We ran PBEsol+DMFT on a neutral H interstitial in MnB2SnO6 (R-3) (40-atom cell) and found that its largest lasting moment of a d shell in the paramagnet is 4.863 μB and its largest instantaneous moment of a d shell is 4.876 μB.

When InSn (001) (Pmmn, No. 59) (film thickness 20.1 Å) is calculated with HSE06, the work function is 4.12 eV.

When a neutral chromium antisite on the tungsten site (CrW) in WCrB (Pnma, No. 62) (24 atoms per supercell) is calculated with PBEsol, the density of states within about 0.4 eV of the Fermi level is 0.708 states/eV per atom.

When Li$_{9}$Mg$_{2}$CoO$_{3}$ (P-3m1, No. 164) is calculated with AM05+U, the density of states within about 0.4 eV of the Fermi level is 0.484 states/eV per atom, the spin polarisation near the Fermi level is -41.23 % and the largest spin moment on one atom is 2.143 μB.

We ran optB86b-vdW on 2H-niobium disulfide and found that its density of states within about 0.4 eV of the Fermi level is 0.731 states/eV per atom.

We ran MACE-MPA-0 (machine-learned potential) on Zr$_{4}$TiAl$_{3}$ (Fmmm, No. 69) and found that its elastic Debye temperature is 379.7 K.

We ran r2SCAN on lead incorporated on the sodium sublattice (PbNa) in N-phase sodium niobate (substituted fraction x = 1/8) (remark: doubtful) and found that its substitution energy is 2.69 eV.

We ran OFR2 on AgAuIn$_{2}$Te$_{8}$ (P-1, No. 2) (remark: doubtful: it includes the strain energy of another functional's geometry) and found that its formation energy is -0.12 eV per atom.

We ran PBEsol on SrRuSi$_{3}$ (100) (I4mm, No. 107) (film thickness 8.4 Å) and found that its surface energy is 1.18 J/m².

We ran evGW0@PBEsol on K$_{2}$NaLiTe$_{2}$ (P-4m2, No. 115) and found that its calculated widest gap near the Fermi level is 3.393 eV and its calculated gap between filled and empty levels is 3.393 eV.

We ran MACE-MPA-0 (machine-learned potential) on calcium pyrovanadate (C2/m, No. 12) and found that its shear modulus (Hill average) is 28.66 GPa, its Young's modulus (Hill average) is 75.88 GPa, its Poisson's ratio (Hill average) is 0.324, its longitudinal speed of sound in a polycrystal is 6.191 km/s, its transverse speed of sound in a polycrystal is 3.159 km/s and its elastic Debye temperature is 423.1 K.

When CdZn$_{2}$S$_{2}$Se (10-10) (P6$_{3}$mc, No. 186) (film thickness 10.3 Å) is calculated with PBEsol, the ionization energy is 5.77 eV.

When a neutral gold antisite on the indium site (AuIn) in PdAu$_{3}$Cu$_{2}$In$_{3}$ (P-62m, No. 189) (27-atom supercell, referenced to the pure elements) is calculated with WC (remark: doubtful: it includes the strain energy of another functional's geometry), the formation energy is 0.15 eV.

When titanium aluminide (010) (Pmma, No. 51) (film thickness 17.4 Å) is calculated with r2SCAN, the work function is 4.02 eV.

We ran TM on a neutral silver self-interstitial (Ag$_{i}$) in CaAu$_{4}$Ag$_{2}$ (I4/mmm, No. 139) (28 atoms per supercell) and found that its density of states within about 0.4 eV of the Fermi level is 0.305 states/eV per atom.

When copper incorporated on the mercury sublattice (CuHg) in Cd$_{2}$Hg$_{2}$SeTe$_{3}$ (Pmm2, No. 25) (substituted fraction x = 1/8) is calculated with PBEsol, the substitution energy is 0.52 eV.